* trigonal TiSnPtS6 (space group P3m1): DFT (LDA) calculated minimum vertical band gap 0.513 eV
* trigonal FeCoSi (space group P3m1), -1% biaxial strain parallel to (11-20): PBEsol+DMFT maximum PM-phase persistent d-shell moment 2.326 μB, max. d-shell μ_inst 2.580 μB
* TcF6 (space group R-3): GAM (remark: doubtful: a missing or small moment may come from starting with too little spin, or none) density of states within about 0.2 eV of the Fermi energy 1.751 states/eV per atom
* Si (space group C2/m), +3.6% biaxial strain in the (010) plane, other dimensions held: PET-MAD-S 1.6 (machine-learned potential) lowest zone-center optical phonon frequency (negative if imaginary) 125.6 cm-1
* tetragonal Ni2CuGa (space group P4/mmm): PET-OMat-S (machine-learned potential) formation energy from the elements -0.27 eV/atom
* tetragonal Sr2Pd4As3Sb (space group P-4m2): hybrid DFT (HSE06) (remark: doubtful: it includes the strain energy of another functional's geometry) formation energy from the elements -0.88 eV/atom
* trigonal HfMo2S8 (space group P-3m1): HSE06+D3 mass per unit volume 3.615 g/cm³, mean NN distance 2.182 Å, lattice parameter a 7.137 Å, mean first-shell distance at the S site 2.169 Å
* Cd4HgSe5 (space group I-4): DFT (LDA) (remark: doubtful: it includes the strain energy of another functional's geometry) formation energy from the elements -0.45 eV/atom
* orthorhombic WTaTe4 (space group Cmm2): rev-vdW-DF2 cell volume per atom 26.4 Å³ per atom
* tetragonal TaMnNi6 (space group P4/mmm): DFT-PBEsol G_VRH 108.5 GPa, Hill-averaged Young's modulus 280.2 GPa, elastic stiffness constant C11 392.3 GPa, elastic stiffness constant C12 105.3 GPa, elastic stiffness constant C13 176.0 GPa, elastic stiffness constant C33 322.4 GPa
* ScNbO4 (space group C2/c): SevenNet-0 (machine-learned potential) cell volume per atom 11.4 Å³ per atom
* cubic Mg6TiO8 (space group Fm-3m): DFT (r2SCAN) hole conductivity effective mass (directional harmonic mean) 2.016 m0
* cubic Gd3In5O12 (space group Ia-3d): DFT-PBEsol magnetic moment 1.05 μB per atom
* ZnZr4In5 (space group P4/mmm): MACE-MPA-0 (machine-learned potential) (remark: doubtful: it relaxed to a cell whose proportions differ from the given one's by over 8%) cell volume per atom 21.7 Å³ per atom
* orthorhombic Sc2NiGa2 (space group Amm2): DFT (r2SCAN) formation energy from the elements -0.64 eV/atom
* tetragonal SmSF (space group P4/nmm), P = 8 GPa: mTASK density of states within about 0.2 eV of the Fermi energy 0.929 states/eV per atom, electron spin polarization in an energy window around E_F 99.94 %, max. atomic spin moment m_s 5.075 μB
* C28H32CdO9 (space group C2), at 1.5 GPa: r2SCAN+rVV10 calculated bandgap energy 2.96 eV
* monoclinic Pb5S2SeTe2 (space group C2/m): hybrid DFT (HSE06) calculated bandgap energy 0.95 eV
* orthorhombic RbSbH6 (space group Pmmm), P = 2.5 GPa: optB88-vdW density of states within about 0.2 eV of the Fermi energy 0.110 states/eV per atom
* tetragonal Cu2CdO4 (space group I41/a), +3% biaxial (001) strain at constant perpendicular cell length: SCAN0 calculated minimum vertical band gap 2.663 eV
* tetragonal LuAgS2 (space group I41md): DFT-PBEsol cell volume per atom 20.3 Å³ per atom
* tetragonal FeCo2Rh (space group I-4m2): DFT (LDA) (remark: doubtful) MAE (positive for easy axis) -0.086 meV per atom, MAE per unit volume (positive for easy-axis anisotropy) -1.285 MJ/m³, element-resolved orbital moment for the most magnetic element 0.052 μB
* tetragonal SrPbZn2Cl8 (space group I-4): TASK lowest photon energy hν with α ≥ 10 μm⁻¹ 6.067 eV, R at 589 nm 7.803 %, 589 nm refractive index 1.775, imaginary part of the refractive index at 589 nm 0.000, 193 nm refractive index 2.474, imaginary part of the refractive index at 193 nm 0.679
* monoclinic Ni5Si2 (space group C2/c): MACE-MPA-0 (machine-learned potential) incompressibility 188 GPa
* La2AgAuIn4 (space group Amm2): hybrid DFT (HSE06) density of states within about 0.2 eV of the Fermi energy 0.376 states/eV per atom, G_VRH 32.82 GPa, Hill-averaged Young's modulus 84.81 GPa, VRH Poisson's ratio 0.292, longitudinal wave velocity of the polycrystalline aggregate 3.587 km/s, transverse sound velocity v_t of the polycrystalline aggregate 1.944 km/s
* cubic Cs2UI6 (space group Fm-3m): DFT (r2SCAN) (remark: doubtful) density of states within about 0.2 eV of the Fermi energy 0.754 states/eV per atom, electron spin polarization in an energy window around E_F 100 %
* Ga3SbAs4 (space group P3m1), on the lattice of Ga3AlAs4: DFT (r2SCAN) calculated bandgap energy 0.00 eV
* orthorhombic Ag7Ga (space group Fmmm): rev-vdW-DF2 density of states within about 0.2 eV of the Fermi energy 0.278 states/eV per atom
* tetragonal Co4CuAl5 (space group P4/mmm): PET-OMat-S (machine-learned potential) lowest zone-center optical phonon frequency (negative if imaginary) 96.51 cm-1
* hexagonal BaSrCo2O6 (space group P-6m2): DFT-PBEsol density of states within about 0.2 eV of the Fermi energy 0.465 states/eV per atom, electron spin polarization in an energy window around E_F -95.66 %, max. atomic spin moment m_s 0.791 μB, total energy with respect to the P4/mmm structure -137.4 meV per atom
* monoclinic C2H12F6N6Ti (space group C2/m), +2.4% biaxial (001) strain at constant perpendicular cell length: r2SCAN0 calculated minimum vertical band gap 5.802 eV
* tetragonal Sr3In2O6 (space group I4/mmm): HLE16 electron effective mass 0.40 m0